First-principles data

- Ga5CoHf [P4/mmm], biaxial ε∥ = +1%, (001) plane: PW91 density of electronic states g(E) within roughly 0.2 eV on either side of the Fermi level 0.391 states/eV per atom
- TiZr3Si4 [Pm]: r2SCAN meta-GGA density of electronic states g(E) within roughly 0.2 eV on either side of the Fermi level 0.263 states/eV per atom